| crystal | symmetry | functional | remark | result |
|---|---|---|---|---|
| Fe2Co3 | I4/mmm | DFT-r2SCAN | - | median-to-maximum ratio of the plasma frequencies along the three principal axes 1; solar absorptivity of a planar surface 37 %; T_vis (daylight, 10 nm thick film) 28 %; localized surface plasmon resonance quality factor −ε1/ε2 at 633 nm 0.12; reflectance R at λ = 633 nm 52 %; polarization contrast in reflectance at 633 nm 5 points |
| Ca4Ni3C5 | C2/m | DFT-r2SCAN | - | median-to-maximum ratio of the plasma frequencies along the three principal axes 0.74; solar absorptivity of a planar surface 62 %; T_vis (daylight, 200 nm thick film) 0.00 %; localized surface plasmon resonance quality factor −ε1/ε2 at 555 nm 0.00; reflectance R at λ = 555 nm 35 %; polarization contrast in reflectance at 555 nm 20 points |
| Ta8Al | R-3 | r2SCAN+D4 | - | median-to-maximum ratio of the plasma frequencies along the three principal axes 1; solar absorptivity of a planar surface 35 % |
| HgSb2 | P-3m1 | r2SCAN+rVV10 | - | median-to-maximum ratio of the plasma frequencies along the three principal axes 0.89; solar absorptivity of a planar surface 28 %; T_vis (daylight, 10 nm thick film) 12 %; localized surface plasmon resonance quality factor −ε1/ε2 at 532 nm 0.95; reflectance R at λ = 532 nm 75 %; polarization contrast in reflectance at 532 nm 3 points |
| Ta3AlC2 | P63/mmc | DFT-r2SCAN | - | median-to-maximum ratio of the plasma frequencies along the three principal axes 1; solar absorptivity of a planar surface 44 %; T_vis (daylight, 10 nm thick film) 12 %; localized surface plasmon resonance quality factor −ε1/ε2 at 633 nm 0.00; reflectance R at λ = 633 nm 57 %; polarization contrast in reflectance at 633 nm 8 points |
| Y4CoCu3 | Pmm2 | DFT-r2SCAN | - | median-to-maximum ratio of the plasma frequencies along the three principal axes 0.94; solar absorptivity of a planar surface 39 %; T_vis (daylight, 200 nm thick film) 0.00 %; localized surface plasmon resonance quality factor −ε1/ε2 at 555 nm 0.48; reflectance R at λ = 555 nm 58 %; polarization contrast in reflectance at 555 nm 14 points |
| BiNiO3 | P2_1/c | DFT-r2SCAN | only rough, in a semimetal | median-to-maximum ratio of the plasma frequencies along the three principal axes 0.96 |
| YNiAl2 | Cmcm | DFT-r2SCAN | - | median-to-maximum ratio of the plasma frequencies along the three principal axes 0.79; solar absorptivity of a planar surface 44 %; T_vis (daylight, 200 nm thick film) 0.00 %; localized surface plasmon resonance quality factor −ε1/ε2 at 555 nm 0.00; reflectance R at λ = 555 nm 53 %; polarization contrast in reflectance at 555 nm 4 points |
| Sc4CoNi2 | I4/mmm | DFT-r2SCAN | - | median-to-maximum ratio of the plasma frequencies along the three principal axes 1; solar absorptivity of a planar surface 47 %; T_vis (daylight, 200 nm thick film) 0.00 %; localized surface plasmon resonance quality factor −ε1/ε2 at 555 nm 0.00; reflectance R at λ = 555 nm 41 %; polarization contrast in reflectance at 555 nm 0 points |
| Cu2MnAl Heusler alloy | - | DFT-r2SCAN | - | median-to-maximum ratio of the plasma frequencies along the three principal axes 1; solar absorptivity of a planar surface 35 %; T_vis (daylight, 200 nm thick film) 0.00 %; localized surface plasmon resonance quality factor −ε1/ε2 at 555 nm 0.66; reflectance R at λ = 555 nm 50 %; polarization contrast in reflectance at 555 nm 0 points |
| PaHfCo2 | P21/m | DFT-r2SCAN | - | median-to-maximum ratio of the plasma frequencies along the three principal axes 0.89; solar absorptivity of a planar surface 40 %; T_vis (daylight, 200 nm thick film) 0.00 %; localized surface plasmon resonance quality factor −ε1/ε2 at 555 nm 0.00; reflectance R at λ = 555 nm 58 %; polarization contrast in reflectance at 555 nm 2 points |
| Fe3CoAl4 | I4/mmm | DFT-r2SCAN | - | median-to-maximum ratio of the plasma frequencies along the three principal axes 0.83; solar absorptivity of a planar surface 44 %; T_vis (daylight, 10 nm thick film) 31 %; localized surface plasmon resonance quality factor −ε1/ε2 at 633 nm 0.16; reflectance R at λ = 633 nm 54 %; polarization contrast in reflectance at 633 nm 4 points |
| TmCu2Ge2 | I4/mmm | DFT-r2SCAN | - | median-to-maximum ratio of the plasma frequencies along the three principal axes 1; solar absorptivity of a planar surface 44 %; T_vis (daylight, 10 nm thick film) 31 %; localized surface plasmon resonance quality factor −ε1/ε2 at 633 nm 0.12; reflectance R at λ = 633 nm 52 %; polarization contrast in reflectance at 633 nm 13 points |
| Y5InTe4 | I4/m | r2SCAN+rVV10 | - | median-to-maximum ratio of the plasma frequencies along the three principal axes 0.87; solar absorptivity of a planar surface 58 %; T_vis (daylight, 200 nm thick film) 0.00 %; localized surface plasmon resonance quality factor −ε1/ε2 at 555 nm 0.00; reflectance R at λ = 555 nm 36 %; polarization contrast in reflectance at 555 nm 4 points |
| Sc3ZrO | Cm | DFT-r2SCAN | - | median-to-maximum ratio of the plasma frequencies along the three principal axes 0.88; solar absorptivity of a planar surface 47 %; T_vis (daylight, 10 nm thick film) 28 %; localized surface plasmon resonance quality factor −ε1/ε2 at 633 nm 0.00; reflectance R at λ = 633 nm 50 %; polarization contrast in reflectance at 633 nm 7 points |
| Nb6SiC3 | P2_1/m | DFT-r2SCAN | - | median-to-maximum ratio of the plasma frequencies along the three principal axes 0.86; solar absorptivity of a planar surface 43 %; T_vis (daylight, 10 nm thick film) 20 %; localized surface plasmon resonance quality factor −ε1/ε2 at 633 nm 0.00; reflectance R at λ = 633 nm 54 %; polarization contrast in reflectance at 633 nm 1 points |
| CsMn(CN)3 | Fm-3m | DFT-r2SCAN | - | median-to-maximum ratio of the plasma frequencies along the three principal axes 0.73; solar absorptivity of a planar surface 82 %; T_vis (daylight, 200 nm thick film) 72 %; localized surface plasmon resonance quality factor −ε1/ε2 at 555 nm 0.00; reflectance R at λ = 555 nm 7 % |
| Fe3Pb | Pmmn | DFT-r2SCAN | - | median-to-maximum ratio of the plasma frequencies along the three principal axes 0.87; solar absorptivity of a planar surface 38 %; T_vis (daylight, 200 nm thick film) 0.00 %; localized surface plasmon resonance quality factor −ε1/ε2 at 555 nm 0.12; reflectance R at λ = 555 nm 57 %; polarization contrast in reflectance at 555 nm 2 points |
| YPt2Sn | P63/mmc | DFT-r2SCAN | - | median-to-maximum ratio of the plasma frequencies along the three principal axes 1; solar absorptivity of a planar surface 43 %; T_vis (daylight, 200 nm thick film) 0.00 %; localized surface plasmon resonance quality factor −ε1/ε2 at 555 nm 0.08; reflectance R at λ = 555 nm 41 %; polarization contrast in reflectance at 555 nm 4 points |
| HfW3N4 | Pm-3m | DFT-r2SCAN | - | median-to-maximum ratio of the plasma frequencies along the three principal axes 1; solar absorptivity of a planar surface 17 %; T_vis (daylight, 10 nm thick film) 37 %; localized surface plasmon resonance quality factor −ε1/ε2 at 633 nm 3.25; reflectance R at λ = 633 nm 89 %; polarization contrast in reflectance at 633 nm 0 points |
| Sc4S3 | Pm-3m | DFT-r2SCAN | - | median-to-maximum ratio of the plasma frequencies along the three principal axes 1; solar absorptivity of a planar surface 39 %; T_vis (daylight, 200 nm thick film) 0.00 %; localized surface plasmon resonance quality factor −ε1/ε2 at 555 nm 0.68; reflectance R at λ = 555 nm 52 %; polarization contrast in reflectance at 555 nm 0 points |
| Mg2IrAl | F-43m | DFT-r2SCAN | - | median-to-maximum ratio of the plasma frequencies along the three principal axes 1; solar absorptivity of a planar surface 37 %; T_vis (daylight, 10 nm thick film) 45 %; localized surface plasmon resonance quality factor −ε1/ε2 at 633 nm 0.20; reflectance R at λ = 633 nm 39 %; polarization contrast in reflectance at 633 nm 0 points |
| TiTaMo | I4mm | r2SCAN+rVV10 | - | median-to-maximum ratio of the plasma frequencies along the three principal axes 1; solar absorptivity of a planar surface 37 %; T_vis (daylight, 10 nm thick film) 19 %; localized surface plasmon resonance quality factor −ε1/ε2 at 633 nm 0.02; reflectance R at λ = 633 nm 56 %; polarization contrast in reflectance at 633 nm 11 points |
| Hf2Ge | I4/mcm | DFT-r2SCAN | - | median-to-maximum ratio of the plasma frequencies along the three principal axes 0.55; solar absorptivity of a planar surface 48 %; T_vis (daylight, 10 nm thick film) 29 %; localized surface plasmon resonance quality factor −ε1/ε2 at 633 nm 0.00; reflectance R at λ = 633 nm 47 %; polarization contrast in reflectance at 633 nm 4 points |